{"formula": "Pb4SnSe5", "sg": "I4/mmm, no. 139", "case": "-1.5% biaxial strain parallel to (001)", "xc": "DFT-PBEsol", "perpendicular strain ε_⊥ along the (001) normal [%]": 0.242}
{"formula": "orthorhombic Tl2Ba2CuO6", "sg": "Cmce, no. 64", "case": "-1.6% biaxial strain parallel to (001)", "xc": "DFT-PBE", "remark": "doubtful", "perpendicular strain ε_⊥ along the (001) normal [%]": 1.358}